Simulation summary

Q: What does r2SCAN+rVV10 give for the reaction C3H9Si* + H2O → C3H10OSi + H* at a full inhibitor layer of (diethylamino)trimethylsilane (bound by SiMe3(NEt2) + H* → SiC3H9* + C4H11N; 2.5 per nm²) on amorphous HfO2 with 6.7 OH/nm² (surface cell area 1.19 nm²) (remark: this method missed its lab check on layers' densities and losses; one patch of a glass that a learned potential made)?
A: The energy barrier with respect to the adsorbed state is 1.97 eV, the energy of the transition state with respect to the separated reactants is 1.16 eV, the reaction energy with the products still adsorbed, referenced to the separated reactants is -0.41 eV, the ΔE_r for non-interacting reactants going to non-interacting products is 0.42 eV and the energy cost of desorbing the volatile by-product is 0.83 eV.

Task: estimate the r2SCAN+rVV10 result for the reaction MoOCl4* + H2 → MoHOCl3* + HCl on amorphous Al2O3 with 7.2 OH per nm², carrying the product of MoCl5 → MoCl4* + Cl* (with one of the surface's O pulled off it and onto the Mo in the product's settled form, so that the unit has no bond to the surface) (surface cell area 1.11 nm²) (remark: not checked against measurements; one patch of a glass that a learned potential made; the precursor's own reaction is doubtful; the slab has a lower form).
Answer: energy barrier with respect to the adsorbed state 1.01 eV, energy of the transition state with respect to the separated reactants 0.95 eV, reaction energy with the products still adsorbed, referenced to the separated reactants 0.83 eV, ΔE_r for non-interacting reactants going to non-interacting products 1.34 eV and energy cost of desorbing the volatile by-product 0.51 eV

Q: What does ωB97M-V//r2SCAN+rVV10 with a CCSD(T) cluster correction give for the etch step (*O)2SiF2 + HF(g) + HF(g) → (*O)SiF3 + *OH + HF(g) (HF breaking the Si-O back bond, with a second HF as the proton's relay; once the site has reacted with 1 HF) on amorphous SiO2 with 4.1 OH per nm² (at a site where one Si atom starts bonded to F at 1.57, F at 1.57, O at 1.61, O at 1.61 Å, 1.45 nm² cell) (remark: r2SCAN+rVV10 missed its lab check on barriers; one patch of a glass that a learned potential made; one site of one small amorphous model; the surface is metastable, as it has a lower form)?
A: The reaction barrier with respect to the adsorbed reactant is 1.51 eV, the E_TS − E_separated reactants is 0.44 eV and the backward barrier from the adsorbed product state is 1.26 eV.

Q: What does r2SCAN+rVV10 give for the reaction OH* + H* → H2O(g) (recombinative desorption) at two neighbouring top atoms (Ga-OH and Ga-H) on GaN(0001) with co-adsorbed H on surrounding sites (0.75 ML H coverage, 1.05 nm² surface cell) (remark: this method missed its lab check on barriers)?
A: The E_a is 1.65 eV, the backward barrier from the adsorbed products is 0.05 eV and the maximum uphill energy along the full pathway through desorption, from any state to any later one is 2.84 eV.

Q: What does r2SCAN+rVV10 give for the reaction [CHO2]* + Ru(EtCp)2 → EtCp* + [CHO2]Ru(EtCp) (Ru(EtCp)2 = bis(ethylcyclopentadienyl)ruthenium) at a full inhibitor layer of HCOOH (bound by HCOOH + NH2* → CHO2* + NH3; 4.3 per nm²), less one molecule per cell, on a-Si3N4 with 4.3 NH2/nm² and 4.3 NH/nm² (surface cell area 1.16 nm²) (remark: not checked against measurements; a higher saddle may lie on the way; crowded by its periodic images; from a constrained structure, not a true saddle; its edge-sharing tetrahedra may be unusually reactive; one patch of a glass that a learned potential made; the slab has a lower form)?
A: The energy barrier with respect to the adsorbed state is 4.28 eV.

Task: estimate the RPBE//r2SCAN+rVV10 result for the reaction I* + H* → HI(g) (recombinative desorption) at the two atoms of one dimer (Si-I and Ge-H) on otherwise clean Si(001)-2×1 (2.36 nm² cell) (remark: r2SCAN+rVV10 missed its lab check on barriers; no saddle was found).
Answer: E_a 1.86 eV

Q: What does rev-vdW-DF2//r2SCAN+rVV10 give for the reaction O-H* + MoO2Cl2 → O-MoO2Cl* + HCl (first ligand exchange) on GaAs(110), with one OH on each top Ga and one H on each top As (1.35 nm² cell) (remark: r2SCAN+rVV10 missed its lab check on barriers)?
A: The activation energy with respect to the adsorbed reactant is 0.64 eV, the E_TS − E(separated reactants) is -0.46 eV, the backward barrier from the adsorbed products is 0.08 eV and the maximum uphill energy along the full pathway through desorption, from any state to any later one is 0.75 eV.

Task: estimate the RPBE//r2SCAN+rVV10 result for the etch step *IrF + *F → IrF2(g) (the Ir is an adatom, and takes F from the terrace) on Ir(111) with 3.9 F per nm² on its terrace (1.02 nm² cell) (remark: not checked against measurements; a higher saddle may lie on the way; a structure isn't fully relaxed).
Answer: E_a 0.64 eV

Q: What does HSE06-D3(BJ)//r2SCAN+rVV10 with a CCSD(T) cluster correction give for the reaction SbH3(g) → SbH2* + H* (dissociative adsorption) at the two atoms of one dimer (bare Si and bare Si) on otherwise H-saturated Si(001)(2×1) (2.36 nm² supercell) (remark: r2SCAN+rVV10 missed its lab check on barriers)?
A: The activation energy with respect to the adsorbed reactant is 0.52 eV, the E_TS − E(separated reactants) is -0.27 eV and the backward reaction barrier is 2.57 eV.

Task: estimate the r2SCAN+rVV10 result for the reaction SiMe3(NEt2) → SiMe3* + NEt2* (SiMe3(NEt2) = (diethylamino)trimethylsilane) on clean TiN (100) facet (surface cell area 1.16 nm²) (remark: this method missed its lab check on barriers).
Answer: energy barrier with respect to the adsorbed state 1.40 eV and energy of the transition state with respect to the separated reactants 0.38 eV

Task: estimate the rev-vdW-DF2//r2SCAN+rVV10 result for the reaction Si2H6(g) → Si2H5* + H* (dissociative adsorption) at the two atoms of one dimer (bare Si and bare Si) on clean silicon (001) 2×1 surface with one carbon atom in the nearest like top-layer site not bonded to the site (2.36 nm² supercell) (remark: r2SCAN+rVV10 missed its lab check on barriers).
Answer: activation energy with respect to the adsorbed reactant 0.22 eV, E_TS − E(separated reactants) -0.35 eV, backward reaction barrier 1.92 eV and energetic span of the reaction path (largest rise from any state to a later one) 0.22 eV

Q: What does r2SCAN+rVV10 give for the etch step (*Ge)2(*GeH)GeH + HF(g) → (*Ge)2GeHF + *GeH2 (HF breaking the Ge-Ge dimer bond) on hydrogen-passivated Ge(100)-2×1 surface with one hydrogen atom on each dimer atom (cell area 1.28 nm²) (remark: this method missed its lab check on barriers)?
A: The reaction barrier measured from the adsorbed initial state is 1.39 eV, the energy of the transition state with respect to the infinitely separated reactants is 1.20 eV and the ΔE‡_rev is 1.54 eV.

Q: What does r2SCAN+rVV10 give for the reaction BuSH → SBu* + H* (by S-H scission, opening one of the surface's Si-N bonds; BuSH = butanethiol) on amorphous Si2N2O (1.7 NH2/nm², 3.4 OH/nm², 3.4 NH/nm²) (surface cell area 1.18 nm²) (remark: this method missed its lab check on barriers; its edge-sharing tetrahedra may be unusually reactive; one patch of a glass that a learned potential made; the slab has a lower form)?
A: The energy barrier with respect to the adsorbed state is 1.43 eV and the energy of the transition state with respect to the separated reactants is 0.70 eV.

Task: estimate the rev-vdW-DF2//r2SCAN+rVV10 result for the reaction BuSH → SBu* + H* (by S-H scission; BuSH = butanethiol) on amorphous WO3 with an OH density of 4.1 nm⁻², as a model of native W oxide (surface cell area 1.46 nm²) (remark: r2SCAN+rVV10 missed its lab check on barriers; one patch of a glass that a learned potential made).
Answer: energy barrier with respect to the adsorbed state 1.17 eV and energy of the transition state with respect to the separated reactants 0.34 eV